First-principles data

Cd₂Mg₂AsSe₂I (P1)
functional: hybrid DFT (HSE06)
formation enthalpy: -0.85 eV/atom

ordered Mg₀.₂₅Cd₀.₂₅Zn₀.₅S (I4̄2m)
functional: hybrid DFT (HSE06)
theoretical widest band gap in the vicinity of the Fermi level: 3.216 eV
theoretical gap between the highest occupied and lowest unoccupied levels: 3.216 eV

In₂Al₃As₄Bi (I4̄m2)
functional: PET-OMat-S (machine-learned potential)
V/N: 27.7 Å³/atom

La₂CaSbN (P4/mmm), La_Ca× defect, pure-element reservoirs, 40-atom supercell
functional: r²SCAN+SOC
energy of formation: -0.22 eV